Computed values

When an unsupported 5-cation-layer Hf0.5Zr0.5O2 (211) slab cleaved from the antipolar Pbca phase (indexed on a 10.0 × 5.2 × 5.1 Å cell, Hf and Zr in alternate planes, with 3 HF taken up on each face per 90 Å² cell) is calculated with one-shot HSE06 on r²SCAN+rVV10 orbitals and geometries (remark: not checked against measurements; sensitive to the arrangement of H), the ionisation potential shift relative to the clean slab (measured from the bulk valence band maximum, averaged over the two faces) is 0.08 eV. We ran r²SCAN+rVV10 on a substrate-free HfO2 film with a thickness of 8 cation layers, cut parallel to the (101) plane of the polar Pca21 crystal (polar axis c, with 1 × (F⁻ added on the positive face and H⁺ added on the negative face) per 36 Å² cell) (remark: not checked against measurements; the bare film is only metastable; sensitive to the arrangement of H) and found that its ionisation potential shift relative to the clean slab (measured from the bulk valence band maximum, averaged over the two faces) is -0.17 eV. We ran r²SCAN+rVV10 on a free-standing (001) film of 6 cation layers cut from antipolar orthorhombic (Pbca) ZrO2 (indexed on a 10.1 × 5.3 × 5.1 Å cell, with 5 H2O taken up on each face per 53 Å² cell) (remark: not checked against measurements; the bare film is only metastable; some molecules are loosely bound and turn easily; sensitive to the arrangement of H) and found that its ionisation potential shift relative to the clean slab (measured from the bulk valence band maximum, averaged over the two faces) is -1.13 eV.